First-principles data

r²SCAN+rVV10 predicts that tricarbonyl(cycloheptatriene)molybdenum adsorbed on a full inhibitor layer of trimethoxy(propyl)silane (bound by Si(nPr)(OMe)3 → SiC5H13O2* + CH3O*; 1.7 per nm²), less one molecule per cell, on clean TiN (100) facet (1.78 nm² periodic slab model) has a shortest O–Ti distance between the molecule and the surface (O in the molecule, Ti in the surface) of 2.18 Å, a vertical distance of the precursor's Mo above the undisturbed layer's highest heavy atom of -0.8 Å and a net charge of the adsorbed molecule by Bader charge analysis of -1.50 e.